Simulation summary

According to r2SCAN+rVV10, a 5-atom Mg cluster on Ir(111) (unreacted with the surface) (remark: this method missed its lab check) has an energy of the heaped or upright form relative to the flat-lying form of 1.34 eV. According to HSE06 hybrid DFT, $\mathrm{La_{Hf}}$-$\mathrm{Sn_{Hf}}$ in monoclinic HfO$_2$ in No. 14 (charge 0, spin 1/2, about C1 symmetry, nucleus: Hf with 7 O at 2.02 to 2.30 Å, 2.16 Å from the atom with the most spin) (remark: the isotropic part lacks core polarization) has an A$_{iso}$(¹⁷⁷Hf) of -8.96 MHz and a dipolar ¹⁷⁷Hf hyperfine coupling constant T (A∥ = a$_{iso}$ + 2T) of 1.12 MHz. At the HISS level, $\mathrm{N_{O}}$-$\mathrm{Vac_{O}}$ in alpha-Al$_2$O$_3$ (total spin moment of 1 μB in the +2 charge state and 0 μB in the +1 charge state, with a metastable structure in the +2 charge state) shows a configuration coordinate displacement ΔQ for the +2/+1 transition of 1.69 amu^½ Å and a maximum atomic displacement between charge states +2 and +1 of 0.15 angstrom. At the r2SCAN on HSE06 geometries level, Hf on Si's site next to Hf on Si's site in α-quartz SiO2 in P3221 (charge -1, spin 1/2, about C1 symmetry, nucleus: O with 1 Si at 1.59 Å and 1 Hf at 1.96 Å, 4.62 Å from the atom with the most spin) shows a C$_Q$(¹⁷O) of -2.64 MHz and a ∫(ρ↑ − ρ↓) dV over the atom's Voronoi cell of 0.022 electrons.